First-principles data

At the PBEsol on HSE06 geometries level, the fluorine–fluorine complex (F_O–F_O) in MgO (magnesium monoxide) [Fm-3m] (charge +1, spin 1/2, about D2h symmetry, nucleus: Mg with 4 O at 2.02 to 2.09 Å, with the most spin, mean of 2 alike) (remark: this charge is never the stable one; the isotropic part lacks core polarization) shows an A_iso(²⁵Mg) of -61.6 MHz and a b(²⁵Mg) = (A∥ − a)/2 of -1.48 MHz.